Computed values

Formula	Space group	Theory	ωp,intra [eV]
LuB2C2	P4/mbm	r²SCAN, from the optical spectrum	5.31
AcTeS	I4/mmm	r²SCAN, from the optical spectrum	5.29
KTh2Sb4Te2	I4/mmm	r²SCAN+rVV10, from the optical spectrum	4.65
Ca5Pb3	P63/mcm	r²SCAN, from the optical spectrum	1.87